Computed values

Q: What does PET-OMat-S (machine-learned potential) give for TiSnS2Se2 [Cm]?
A: The frequency of the lowest Γ-point optical mode (negative values denote imaginary frequencies) is 33.47 cm⁻¹.